Simulation summary

DFT-HSE06 predicts that In<sub>2</sub>Au (Fm-3m, cubic) (+1.5% uniaxial strain along [110]) has a computed band gap of 0.00 eV. In experiments on unstrained In2Au (Fm-3m), the band gap is 0 eV (a metal, no gap).
vdW-DF-C09 gives SrSb<sub>2</sub>O<sub>4</sub> (C2/m, monoclinic) (remark: doubtful: it relaxed to a cell whose proportions differ from the given one's by over 8%) a computed band gap of 2.64 eV.
mBJ predicts that AlBNP (P3m1, trigonal) has a computed band gap of 2.33 eV.
HSE06+D3(BJ) predicts that BSF (P3m1, trigonal) (on the lattice of BSeF) has a computed band gap of 4.97 eV.